Simulation summary

4H-SiC (P63mc), Ga on Si's site next to Sc on Si's site, 4H polytype, charge -1, spin 1/2, on the hexagonal site of Si and the quasi-cubic site of Si, about Cs symmetry
functional: PBEsol on HSE06 geometries
total spin population on the C atoms: 0.84 electrons
total spin population on the Ga atoms: 0.01 electrons
total spin population on the Sc atoms: 0.10 electrons
total spin population on the Si atoms: 0.05 electrons

amorphous InGaO_x (In/Ga = 1/2), Ga atom (neighbours O at 1.90, 1.98, 2.04 and 2.04 Å; H at 1.57 Å; nearest metal Ga at 3.12 Å; 1.57 Å from the defect) at an O vacancy holding two H (charge 0; as two H on metals; the missing O was bonded to 1 In and 2 Ga; nearest metals Ga at 2.0 Å, Ga at 2.2 Å, In at 2.3 Å, Ga at 2.8 Å and Ga at 3.5 Å)
functional: LAK ΔSCF on r2SCAN geometries
remark: not checked against measurements; a learned potential made the glass
ΔEB(Ga 2p) with respect to the pristine-film Ga average: -0.56 eV

C2H5* → CH3* + CH2* on aluminum-terminated D0₂₃-phase ZrAl3(110)
functional: optB88-vdW//rev-vdW-DF2
remark: not checked against measurements
ΔEr (each adsorbed species calculated separately): -0.35 eV

ZnInGaO4 (R3m, No. 160), Ag atom occupying a Zn lattice site (AgZn), ordered cell, defect charge +1
functional: HSE06
remark: its small supercell probably lowers the symmetry
distance between Ag and its nearest O neighbour: 1.98 angstrom
k_stretch(Ag–O) for the nearest O: 11.0 eV/Å²
d(Ag–O) for the 2nd closest O atom: 2.02 angstrom
bond-stretching force constant between silver and its 2nd closest oxygen atom: 8.5 eV/Å²
3rd to 4th shortest Ag–O interatomic distance: 2.14 angstrom
Ag–O stretching force constant for the 3rd to 4th nearest O atoms: 4.0 eV/Å²

wurtzite ZnO, Al–Na complex (AlZn–NaZn), charge 0, C1 symmetry, local vibrational mode: the 7th highest of 7, in a phonon gap
functional: r2SCAN
fraction of the mode's kinetic energy on one O atom 1.75 Å from the defect Al atom: 0.02
angle between the c axis and the displacement of the defect Al atom: 15 degrees

HCHO* → CH2* + O* step on the (0001) facet of Ru precovered with 1.3 DMPD per nm², 1.59 nm² cell, dmpd: 2,4-dimethylpentadienyl
functional: harmonic transition-state theory on RPBE//rev-vdW-DF2
remark: any barrier to entering the layer is left out
log10(reaction probability per collision from the gas) at 300 °C, site blocking by the layer ignored: -8.1

F/Si0.5Ge0.5(100)-(2×1) at a coverage of one F on each dimer atom, etch step (*Ge)(*Si)(*SiF)GeF + F2(g) → (*Ge)(*Si)GeF2 + *SiF2 (F2 breaking the Ge-Si dimer bond), at the Ge initially bonded to F (1.75 Å), Si (2.40 Å), Si (2.47 Å) and Ge (2.44 Å), breaking its 2.47 Å bond, 1.22 nm² cell
functional: r2SCAN+rVV10
remark: not checked against measurements; one random arrangement of the alloy
product energy relative to the separated reactants: -7.74 eV

CH3C(CH2)CH3 adsorbed on Al/Cu-terminated θ-CuAl2(101)
functional: detailed balance with unit sticking on r2SCAN+rVV10//rev-vdW-DF2
remark: the same calculation in rev-vdW-DF2 missed its lab check on binding energies
log10 of the desorption rate constant in s⁻¹ at 200 °C: 10.2
log10 of the desorption rate constant in s⁻¹ at 300 °C: 11.1
log10 of the desorption rate constant in s⁻¹ at 400 °C: 11.6

Al(Me-amd)Cl2 adsorbed on Al-terminated NiAl(100), Me-amd: N,N'-dimethylacetamidinate
functional: rev-vdW-DF2
remark: this method missed its lab check on binding energies
G_ads (harmonic), 10 Pa, 200 °C: -1.79 eV
G_ads (harmonic), 10 Pa, 300 °C: -1.43 eV
G_ads (harmonic), 10 Pa, 400 °C: -1.07 eV

N2H4(ads) → NH2NH(ads) + H(ads) on acetylacetonate-covered Ir(111) (1.9 ligands/nm²), 1.61 nm² cell, acac: acetylacetonate
functional: r2SCAN+rVV10//rev-vdW-DF2
remark: not checked against measurements
ΔEr (each adsorbed species calculated separately): -0.18 eV

hydroxylated m-ZrO2(-111) at a bridging OH coverage of 4.5 nm⁻², Cl atom (bonded to Zr of the surface; accepting 2 H bonds from O) of reacted SOCl2 (split into OS (on O and Zr), HCl (with H from the slab, on Zr) and Cl (on Zr)), θ = 0.75 nm⁻²
functional: HSE06 ΔSCF on r2SCAN+rVV10 geometries
remark: its lab check passed, but had no case like this; other products may be lower
binding energy Eb of the chlorine 2p3/2 level with respect to the vacuum level of the surface without adsorbates (calibrated to one measured line): 202.17 eV

slab of GaN with SiO2-covered polar faces, Si atom (bonded to 3 O at 1.58 to 1.60 Å and 1 F at 1.68 Å; bonded to the added F; 2.0 Å into the amorphous SiO2 from the interface at the Ga face (0001) of GaN) at an O vacancy with added F (charge +1; 1.0 Å into the amorphous SiO2 from the interface at the Ga face (0001) of GaN) in a stack
functional: PBEsol ΔSCF on HSE06 geometries
remark: atoms' shifts narrowly missed their lab check; one small model of the interface; the frozen core made Si's shifts 12% too large in test molecules
Si 2p core-level shift with respect to the mean binding energy in the interior of a-SiO2 without the defect: 0.57 eV
initial-state contribution to the Si 2p core-level shift relative to the mean line position inside defect-free amorphous SiO2: 0.81 eV
final-state contribution to the Si 2p core-level shift relative to the mean line inside defect-free amorphous SiO2: -0.24 eV

hydroxylated α-cristobalite SiO2(101) (single silanols, 4.9 OH/nm²), band of the O-H stretch of hydrogen-bonded OH bonded to Si (the lower in wavenumber of 2 such; one mode per cell) at the reacting site after the step Ge-O-H* + Hf(NMe2)4 → Ge-O-Hf(NMe2)3* + HNMe2 (earlier: GeCl4 binds at O-H and loses Cl as HCl, then H2O replaces the grafted group's Cl with OH, releasing HCl (three times)), A_cell = 1.6 nm²
functional: rev-vdW-DF2
remark: the product may have lower forms
average interatomic distance in the bonds that stretch: 1.007 angstrom

amorphous indium gallium zinc oxide with an atomic ratio of In:Ga:Zn = 3:2:1, In atom (bonded to 6 O at 2.04 to 2.54 Å), sample 3, generated by quenching, no defect introduced
functional: LAK on r2SCAN geometries
remark: such values missed their lab check, which had only other elements; a learned potential made the glass
QCC C_Q for In-115: -173 MHz

gaseous Si(NH2)(NMe2), name: amido(dimethylamido)silicon
functional: binary-encounter-Bethe (BEB) theory on Hartree-Fock orbitals with an ωB97M-V threshold
remark: this method missed its lab check
peak electron-impact total ionization cross section (TICS): 13.5 Å²

clean β-Ga2O3(010), ordered monolayer of the amine C8H19N (R-NH2 → RNH2*, R = octyl)
functional: rev-vdW-DF2
remark: this kind of calculation missed its lab check; at one density or more, includes a rearrangement of the surface
most stable coverage by energy per molecule (among 1.46, 2.91 and 4.37): 1.46 molecules/nm²

Si diffusion along the Σ17 (530)[001] symmetric tilt grain boundary in bcc W
functional: RPBE
remark: the same calculation in r2SCAN missed its lab check; may depend on the cell's width
migration energy of the substitutional silicon–tungsten vacancy complex along [001]: 1.80 eV

reactant complex of the gas-phase ligand exchange Ru(C2H5)Cp(CO)2 + Al(CH3)3 → Ru(C2H5)(CH3)(CO)2 + Al(CH3)2Cp, singlet state
functional: ωB97X-D3(BJ)
entropy minus the summed entropies of the isolated reactants, all at 1 bar and 298 K: -193.0 J/(mol K)
Hirshfeld fragment charge (first reactant): 0.30 e

bixbyite In2O3 (Ia-3), N on O's site next to a vacancy of O, net spin 0 μB at charge +3 and 1 μB at charge +2, in a metastable form at charge +2
functional: HISS
remark: one charge is never the lowest (negative U); the pair isn't bound at some charges
ΔQ (+3/+2): 2.72 amu^½ Å
maximum displacement of any atom between the q = +3 and q = +2 geometries: 0.14 angstrom

Al(CH3)2Cl(ads) → Al(CH3)2(ads) + Cl(ads) on Al-terminated Al3Ti(110), N(CH3)2-precovered at 3.6 nm⁻², lateral cell area: 1.4 nm²
functional: r2SCAN+rVV10//rev-vdW-DF2
remark: the same calculation in rev-vdW-DF2 missed its lab check on clean surfaces' barriers; the layer rearranges into a higher form than its reference, and a lower one may exist; any barrier to entering the layer is left out
ETS − E(gas-phase reactant): -0.20 eV

amorphous InGaO_x (In/Ga = 3/1), O atom (bonded to 3 In; 2.39 Å from the defect) at an O vacancy holding one H (charge +1; as H on metal; the missing O was bonded to 3 In and 1 Ga; nearest metals Ga at 2.0 Å, In at 2.1 Å, In at 2.2 Å, In at 2.4 Å and In at 3.6 Å)
functional: r2SCAN
remark: such values missed their lab check; a learned potential made the glass
oxygen-17 quadrupolar coupling C_Q: 4.34 MHz
ηQ: 0.81

Ge-Ge bond-breaking attack of OH⁻(aq) on the Ge(GeH3)(OH)2-GeH3 cluster model of germanium, 4 extra explicit H2O, [etchant] = 1 M, associative pathway
functional: LC-ωPBE-D3(BJ)/SMD//B3LYP-D4
remark: this method missed its lab check; ωB97M-V's barriers for Ge and SiGe are far above those from measured etch rates
ΔG‡(25 °C, largest rise from reactants or any earlier minimum): 78.6 kJ/mol
log10 of the per-bond transition state theory rate in s⁻¹ at 25 °C in 1 M etchant: -1.0

a single Zn adatom at a B step (with a triangular microfacet) of Rh(111)
functional: PBEsol
remark: the same calculation in r2SCAN+rVV10 missed its lab check on barriers
terrace migration energy for hopping, upper terrace: 0.113 eV
barrier to adatom hopping along the ascending step edge, on the lower terrace side: 0.365 eV
step-descent barrier by hopping, from the upper step edge: 0.422 eV
step-edge (Ehrlich–Schwoebel) barrier for interlayer hopping, descent saddle minus terrace saddle: 0.325 eV
Ea for step descent by exchange (initial state at the upper step edge): 0.679 eV
Ehrlich–Schwoebel barrier for exchange (step-descent saddle energy minus terrace saddle energy): 0.583 eV

addition of one C2H3O2⁻ ligand to [Pb(C2H3O2)(H2O)3]⁺ in water to form neutral [Pb(C2H3O2)2(H2O)] with loss of 2 H2O, ligand, in any protonation state: acetate
functional: r2SCAN-D4/SMD//B3LYP-D4 with no outer waters
remark: the same calculation in ωB97M-V/SMD missed its lab check; the method's mean absolute error on like measurements is 10.1 log units
log10 of the association constant at 25 °C: 7.6